compound & symmetry & system & theory & remark & result \\
\hline
MgLa₄Al & P4/mmm, tetragonal & - & HSE06 & - & calculated band gap 0.00 eV \\
HfAuIn & F4̄3m, cubic & - & GGA-PBEsol & - & shear modulus (Hill average) 58.11 GPa; Young's modulus (Hill average) 151.1 GPa; elastic constant C11 186.1 GPa; elastic constant C12 96.15 GPa; elastic constant C44 68.97 GPa \\
SnSe2 & R-3m & - & optB88-vdW & without LO-TO splitting & highest zone-center phonon 233 cm⁻¹ \\
InGa2BSb4 & R3m & - & MGGAC & - & calculated band gap 0.00 eV \\
layered perovskite K₂SrTa₂O₇ & - & under 12 GPa & r²SCAN & doubtful: two programs disagree under PBEsol & static dielectric constant 26.2 \\
BaSrNb2O6 & Fm-3m & at 7.5 GPa & HSE06 & - & lowest optical phonon at the zone centre (negative if imaginary) 94.12 cm⁻¹ \\
Y₆MoO₁₂ & R3̄, rhombohedral & under +4.5% shear between [112̄0] and [11̄00] & GGA-PBEsol & - & energy relative to the unstrained cell 4.949 meV/atom; shear stress 2.670 GPa \\
CoAuCu & P3m1, trigonal & under biaxial strain of +3% in the (112̄0) plane & EAM (force field) & - & energy relative to the unstrained cell 15.67 meV/atom; mean in-plane stress, positive in tension 6.155 GPa \\
2H-NbS₂ & P6₃/mmc, hexagonal & - & rev-vdW-DF2 & - & density of states within about 0.2 eV of the Fermi level 0.911 states/eV per atom \\
MgCd3Zn2Se6 & P3m1 & - & PET-MAD-S 1.6 (machine-learned potential) & - & elastic constant C44 15.60 GPa; Poisson's ratio (Hill average) 0.338; longitudinal speed of sound in a polycrystal 3.865 km/s; transverse speed of sound in a polycrystal 1.911 km/s; elastic Debye temperature 214.6 K \\
ordered Ba₀.₅Sr₀.₅W₀.₅Mo₀.₅O₄ & I4̄, tetragonal & - & HSE06 & - & volume 15.9 Å³ per atom \\
Sc₂Nb₂O₇ & C2/m, monoclinic & - & HSE06 & - & formation energy -3.06 eV per atom \\
TiPd7 & Fm-3m & -1.5% biaxial strain in the (001) plane & r²SCAN & - & density 11.17 g/cm³; mean distance to the nearest neighbour 2.719 Å; shortest distance from Ti to its first shell of neighbours 2.719 Å; longest distance from Ti to its first shell of neighbours 2.770 Å; strain normal to the (001) plane 2.171 % \\
Au₃Ge & Pm3̄m, cubic & - & r²SCAN+D3(BJ)+SOC & - & volume 17.3 Å³ per atom \\
K₂CaPbBr₆ & R3, rhombohedral & - & TASK & - & calculated band gap 5.42 eV \\
LaCuSi & P63/mmc & -4.5% uniaxial strain along [11-20] & GGA-PBEsol & without LO-TO splitting & highest zone-center phonon 316 cm⁻¹ \\